Task: estimate the GGA-PBEsol result for TiOTe (P3m1).
Answer: cell volume per atom 18.5 Å³/atom

Task: estimate the GGA-PBE result for MoGe (P6/mmm).
Answer: avg. NN distance rNN 2.676 Å, lattice parameter a 5.407 Å, unit-cell parameter c 4.334 Å and avg. NN distance at the Mo site (10 neighbors) 2.690 Å

Q: What does GGA-PBE give for WSiC2 (P63mc) (+3% biaxial strain in the (0001) plane)?
A: The cell volume per atom is 12.3 Å³/atom.

Task: estimate the MACE-MPA-0 (machine-learned potential) result for NbZrCN (P4mm) (ε_[001] = +3%, uniaxial).
Answer: energy relative to the unstrained structure 12.12 meV/atom and uniaxial stress (+ tensile, − compressive) 9.994 GPa

Q: What does r²SCAN give for In3Au2Pd (R3m) (4 GPa)?
A: The cell volume per atom is 21.3 Å³/atom.

Q: What does GGA-PBEsol give for Ga3P2As (P3m1)?
A: The cell volume per atom is 20.9 Å³/atom.

Task: estimate the GGA-PBEsol result for a sheet of CdBr2 (+1.5% biaxial strain in its plane).
Answer: conduction band minimum below the vacuum level 3.97 eV

Task: estimate the DFT-LDA result for Ga4Cu4S3Se5 (P3m1).
Answer: calculated band gap Eg 0.00 eV